Compound  Space group  Theory  Remark  Top optical phonon [cm-1]
TaIr4Al5  P4/mmm  PET-OMat-S (machine-learned potential)  without LO-TO splitting  424
Pu2Pt  Pnma  DFT (PBEsol)  without LO-TO splitting  118
Zr3GaO  Cmcm  SevenNet-0 (machine-learned potential)  without LO-TO splitting  404
VPt4Pd2  C2/m  SevenNet-0 (machine-learned potential)  without LO-TO splitting  187
GaGeSb  R-3m  DFT (PBEsol)  without LO-TO splitting  248
Pb2CdSn2S5  R-3m  SevenNet-l3i5 (machine-learned potential)  without LO-TO splitting  253
MgHfAs2  R3m  DFT (PBEsol)  without LO-TO splitting  235
Cs3ClBr2  P-3m1  DFT (PBEsol)  without LO-TO splitting  122